DFT results

When the W_{In} defect in cubic In2O3 (In site with C2 symmetry, charge state +3, free-carrier scattering neglected, defect concentration 1 × 10²⁰ cm⁻³) is calculated with HSE06 (partly with r²SCAN force constants) + T-matrix and Boltzmann transport (remark: the same calculation in r2SCAN missed its lab check on dopants that give free carriers; the defect's scattering is probably a little low), the phonon thermal conductivity degradation (T = 300 K) is 21 % and the 300 K thermal resistivity rise due to defects is 21 m K/kW.
We ran optB88-vdW//r²SCAN+rVV10 on the reaction O-H* + MoO2Cl2 → O-MoOCl2(OH)* on a-InGaZnO4 (6.9 OH/nm²) (1.16 nm² surface unit cell) (remark: r2SCAN+rVV10 missed its lab check on barriers; a lower path may exist; one patch of a glass that a learned potential made; the adsorbed molecule has a nearly broken bond; the slab has a lower form) and found that its barrier height measured from the adsorbed state is 0.76 eV.
We ran DFT-HSE06 on Mg on Hf's site next to interstitial H in HfO2 (Pca21) (in its lowest form at each charge) (remark: the pair may not be bound; not checked against measurements) and found that its transition level (-1/-3) above E_v is 4.52 eV, its rate of change with pressure of E_T − E_V for the (-1/-3) level is 14 meV/GPa and its pressure coefficient of the energy separation from the (-1/-3) level up to the CBM is -5 meV/GPa.
We ran DD-PBE0 on HSE06 geometries on C_{O}-Ge_{Si} in alpha-quartz SiO2 (charge -1, spin 1/2, about C1 symmetry, nucleus: O with 1 Si at 1.60 Å and 1 Ge at 1.78 Å, 2.93 Å from the atom with the most spin) and found that its isotropic ¹⁷O HFCC is -3.10 MHz, its electron–nuclear dipolar coupling constant T for ¹⁷O (A∥ = A_iso + 2T) is -2.21 MHz, its ¹⁷O quadrupole coupling constant is -5.43 MHz and its Voronoi spin population of the atom is 0.010 electrons.
We ran RPBE//rev-vdW-DF2 on Ti(NH3)F2(a) → TiF2(a) + NH3(a), TiN(100), N/Ti termination and found that its activation energy from the adsorbed reactant is 0.69 eV.
We ran r²SCAN molecular dynamics on one impact of a neutral 50 eV Ar atom on adsorbate-free buckled-dimer Si(100)-p(2×2) surface (incident at 30° from the normal, on a line that passes 0.40 Å from Si 0.7 Å below the top and 1.33 Å from Si 1.4 Å below the top, slab at 0 K, depths below the host's highest atom, negative above it) (remark: one trajectory, not a mean) and found that its slab KE at t = 23.2 fs is 7.21 eV, its slab KE at t = 30 fs is 34.50 eV, its slab KE at t = 73.4 fs is 24.65 eV, its slab KE at t = 121.5 fs is 7.74 eV, its slab KE at t = 156 fs is 7.50 eV and its slab KE at t = 201.6 fs is 8.33 eV.
When WCl5 adsorbed on a full inhibitor layer of acetic acid (bound by AcOH → C2H3O2* + ½ H2; 7.4 per nm²), less one molecule per cell, on clean (110) facet of W (1.48 nm² surface unit cell, gas-phase pressure of 10 Pa) is calculated with transition-state theory on optB88-vdW//r²SCAN+rVV10 (remark: not checked against measurements; each molecule is taken to wait as the bound ion; the adsorbed precursor is ionized, so this holds only at about one per cell; with estimated vibrations), the common logarithm of the fraction of sites occupied by the intact molecule at equilibrium at 400 °C, disregarding reactions is -3.3.
When Pt2Ca2Ge (No. 15) (r²SCAN geometry, b < c < a setting) is calculated with DFT-r2SCAN, the average carrier speed at the Fermi level is 5.18 ×10⁵ m/s.
When the Mo_{Ga} defect in GaN (defect conc. 1E20/cm3, q = +1, 2 unpaired e⁻, excl. free-carrier scattering) is calculated with PBEsol (partly with r²SCAN force constants) + T-matrix and Boltzmann transport (remark: the same calculation in r2SCAN missed its lab check on dopants that give free carriers; the defect's scattering is probably a little low; leaves out scattering by the defect's spin or reorientation; from a small supercell, whose images affect the defect strongly), the average rate of phonon scattering by defects at 1 THz from bond-stiffness changes alone is 0.071 ns⁻¹, the average rate of phonon scattering by defects at 1.5 THz from bond-stiffness changes alone is 0.39 ns⁻¹, the average rate of phonon scattering by defects at 2 THz from bond-stiffness changes alone is 1.5 ns⁻¹, the average rate of phonon scattering by defects at 3 THz from bond-stiffness changes alone is 25 ns⁻¹, the average rate of phonon scattering by defects at 4 THz from bond-stiffness changes alone is 49 ns⁻¹ and the average rate of phonon scattering by defects at 6 THz from bond-stiffness changes alone is 25 ns⁻¹.
When cadmium as a solute on the (111) face of Ni (No. 225) ((557) vicinal, no reconstruction, ⟨110⟩/{100} steps, terrace width 12.0 Å, Cd terrace adatom (fcc hollow), Cd–Cd separation 7.3 Å along the step direction) is calculated with RPBE on rescaled PBEsol geometries, the atomic magnetic moment of cadmium is 0.0 Bohr magnetons.
When the gas-phase reaction MoCl5(NHMe2) → MoCl5 + HNMe2 is calculated with r²SCAN-D4//PBE0-D3(BJ) (remark: this method missed its lab check), the bond-breaking enthalpy at 298 K is 109.8 kJ/mol.
We ran RPBE + transition-state theory with a kT/h prefactor on a threefold-coordinated C atom with one dangling bond and three Si neighbours, near the interface between SiO2 and the polar (0001) and (000-1) faces of 4H-SiC (model no. 3) (0.8 Å into the 4H-SiC from interface 2, the C face, (000-1), of 4H-SiC against SiO2, total charge 0, reaction: C• + H2 → C-H + H) (remark: one path at one site in one model; the same calculation in HSE06 missed its lab check) and found that its log10 of the zero-point-energy-corrected forward reaction frequency in Hz (s⁻¹) at 125 °C is 6.4, its log10 of the zero-point-energy-corrected forward reaction frequency in Hz (s⁻¹) at 400 °C is 9.3, its common logarithm of the zero-point-corrected back-reaction rate in s⁻¹ at 125 °C is 8.7 and its common logarithm of the zero-point-corrected back-reaction rate in s⁻¹ at 400 °C is 10.6.
We ran DFT-r2SCAN on the Cr_{Al} defect in alpha-Al2O3 (μ_tot(q = 0) = 3 μB, μ_tot(q = -1) = 4 μB) (remark: such values missed their lab check) and found that its emission bandwidth at 0 K for hole capture by a center of charge -1 is 0.76 eV.
We ran a collision-limit estimate on ωB97M(2)//PBE0-D3(BJ) on the gas-phase reaction La(dmp)3 → La(dmp)2 + dmp (dmp: 3-dimethylaminopropyl) (remark: not checked against measurements; the functionals disagree widely) and found that its log10(k∞,max/s⁻¹) at 200 °C is -13.9, its log10(k∞,max/s⁻¹) at 300 °C is -7.7 and its log10(k∞,max/s⁻¹) at 400 °C is -3.3.
When acidic Sn–N hydrolysis of Sn(OH)3-NHSn(OH)3 (oxidized Sn nitride surface cluster) with H3O⁺(aq) (3 extra explicit H2O, [etchant] = 1 M, hydrolysis pathway) is calculated with ωB97M-V/SMD//B3LYP-D4 (remark: this method missed its lab check; includes the metal's uptake of water; the metal may hold too few waters; forms with a further bridge, which can be much lower, were left out), the free energy of the pre-reaction complex with respect to the isolated reactants at 25 °C is -97.6 kJ/mol and the relative Gibbs energy of the post-reaction complex (25 °C, separated reactants as zero) is -95.6 kJ/mol.
When Ge_{Zr}-O_{i} in m-ZrO2 (lowest formation energy configuration for each q) is calculated with DD-r²SCAN (remark: not checked against measurements), the relaxation volume in charge state 0 is 8.7 Å3, the slope of the defect formation energy versus biaxial strain in the (001) plane (tensile positive) for charge state 0 is 21 meV/% and the ∂E_form/∂ε for [100] uniaxial loading with free lateral relaxation, tensile strain positive, charge 0 is 8 meV/%.
When an In atom (bonded to 5 O; 3.79 Å from the defect) at an O vacancy holding one H (charge -1; as H on metal; the missing O was bonded to 4 In; nearest metals In at 1.7 Å, In at 1.9 Å, In at 2.2 Å, In at 3.1 Å and In at 3.7 Å) in a-In–Ga–Zn–O with cation ratio In:Ga:Zn = 10:1:1 is calculated with LAK on r²SCAN geometries (remark: such values missed their lab check, which had only other elements; a learned potential made the glass; it may ionize in a larger cell; metals trap two of the electrons, and in HSE06 such forms are almost never as stable as charge +1), the indium-115 quadrupolar coupling C_Q is 186 MHz.
When the Li_{i} defect in TaSi2 (No. 180) is calculated with DFT-r2SCAN (remark: not checked against measurements), the dissolution energy of Li, referenced to bulk Li is 2.72 eV.
When Ag substituting for Ni at the Σ5 (310)[001] symmetric tilt grain boundary in NiAl with the CsCl structure (0.78 nm² per solute atom) is calculated with DFT-PBEsol (remark: not checked against measurements), the E_seg at the most stable segregation site, relative to a substitutional site in bulk NiAl (negative if bound) is -0.73 eV.
When the reaction MoO2(acac)2(g) + CH3CH2OH(g) → Mo(s) + 5 CH2CHOH(g) + 2 CO(g) (acac: acetylacetonate) is calculated with CCSD(T) with measured sublimation enthalpies, the ΔH_r at 298 K is 6.21 eV.
When barium-doped tetragonal ZrO2 (space group P42/nmc) with Ba on 3.12% of its cation sites and compensating vacancies on 1.56% of its O sites (ε_xx = ε_yy = +1% referred to the polar phase's (111) plane, this phase's own lowest-energy orientation, one SQS realization, Zr31BaO63) is calculated with DFT-r2SCAN (remark: not checked against measurements; the tetragonal cell is distorted, and is tetragonal only on average), the computed energy gap (counting any defect levels) is 4.10 eV.
When the formation of Hhfac* and NH2* from hfac* and NH3* on Cu(111) (Hhfac: hexafluoroacetylacetone (enol), hfac: hexafluoroacetylacetonate) is calculated with r²SCAN+rVV10//rev-vdW-DF2 (remark: the same calculation in rev-vdW-DF2 missed its lab check; a lower minimum lies just before the saddle), the activation energy relative to the separately adsorbed reactants is 1.00 eV.
When the gas-phase reaction Al(allyl)Cl2 → AlCl2 + allyl is calculated with r²SCAN-D4//PBE0-D3(BJ) (remark: not checked against measurements), the bond-breaking enthalpy at 298 K is 251.0 kJ/mol.
We ran r²SCAN+rVV10 on wurtzite AlN with B replacing Al at the 180° domain wall on (10-10) (IDB* in the zigzag orientation, -2% equibiaxial strain transverse to the polarization, 0 charge state, 92 Å² of boundary per defect, propagation restricted to a planar wall) (remark: not checked against measurements) and found that its energy barrier for the domain wall to step through the defect in the easier direction is 3.441 eV, its energy barrier for the domain wall to step through the defect in the harder direction is 3.557 eV, its overall DW propagation barrier across the defect site (easier direction) is 4.048 eV, its overall activation energy for the domain wall to cross the defect, harder direction is 4.048 eV and its total barrier to moving the same area of domain wall with no defect present is 3.814 eV.
We ran ωB97M-V//ωB97X-D3(BJ) on the gas-phase dissociation Mo(O)Me⁺ → MoMe⁺ + O (remark: not checked against measurements; unsure, as CCSD(T) disagrees) and found that its energy of dissociation at 0 K is 5.62 eV.
We ran optB88-vdW//r²SCAN+rVV10 on the reaction HfCp(NMe2)3 → Hf(C5H5)(NMe2)2* + NMe2* (opening one of the surface's Si-N bonds; HfCp(NMe2)3 = (cyclopentadienyl)tris(dimethylamido)hafnium) on Si3N4 (amorphous, 4.3 F and 4.3 NH per nm² of surface) (1.16 nm² surface unit cell) (remark: r2SCAN+rVV10 missed its lab check on barriers; a higher saddle may lie on the way; crowded by its periodic images; its edge-sharing tetrahedra may be unusually reactive; one patch of a glass that a learned potential made; the saddle covers only part of the step; the slab has a lower form) and found that its ΔE_TS (vs. separated reactants) is -1.00 eV.
We ran HISS on interstitial O in non-crystalline In-Ga oxide of metal ratio In:Ga = 2:1 (site relaxing to a peroxide at q = 0, first O: d(O–Ga) = 1.96, 2.23 Å, second O: d(O–Ga) = 1.96 Å, d(O–In) = 2.28 Å) (remark: a learned potential made the glass; not checked against measurements, and a related check on crystals missed; a single hole may be bound too weakly; one site in one model) and found that its acceptor level (0/-1) below E_c is 1.04 eV, its double acceptor level (-1/-2) below E_c is 1.49 eV, its acceptor level (0/-1) above E_v is 2.33 eV and its double acceptor level (-1/-2) above E_v is 1.88 eV.
When a two-layer heterojunction with GaS above and polar α-In2Se3 below (2×2 on √3×√3 cells, rotated by 30°, the polar layer strained to fit, as the polar layer's dipole switches from away from GaS to toward it) is calculated with HSE06 on r²SCAN+rVV10 geometries (remark: not checked against measurements), the change in ΔE_C (E_C of GaS minus E_C of the polar layer) is -1.289 eV and the change in the atom-averaged electrostatic potential difference V(GaS) − V(polar layer) is 1.300 V.
We ran ωB97X-D3(BJ) on gaseous Se(NH2)⁺ (singlet, cation of: amidoselenium) and found that its Hirshfeld charge of the selenium atom is 0.62 e and its Hirshfeld partial charge on the amido ligand is 0.38 e.
When the second intermediate in the aqueous cleavage of the Si-N bond of Si(NH2)2F-NHSiH3 (a cluster model of silicon nitride) by water (helped by HF) (3 further explicit waters, etchant at 1 mol/L, associative path; at this point: adduct) is calculated with B3LYP-D4/C-PCM, the distance between the central Si and the leaving N is 1.732 Å, the interatomic distance between Si and O in the new bond is 1.691 Å and the angle θ between the newly formed bond and the bond to the leaving group (LG) is 119 °.
We ran RPBE-D3//r²SCAN+rVV10 on NF3 adsorbed on Ge(100)-(2×1), with one H on each dimer atom (coverage 0.78 per nm², reacted: split into NF2 (on Ge) and F (on Ge), 1 F-N bond opened) (remark: not checked against measurements; other products may be lower) and found that its reactive adsorption energy from the gas (negative if exothermic) is -1.90 eV.
We ran ωB97M-V//ωB97X-D3(BJ) on the gas-phase oxidative addition Ir(acac)(cod) + H2O → IrH(acac)(cod)(OH) (acac: acetylacetonate, cod: 1,5-cyclooctadiene) (remark: this method missed its lab check on activation energies) and found that its activation enthalpy ΔH‡ at 298 K for the singlet pathway from isolated reactants is 139.2 kJ/mol.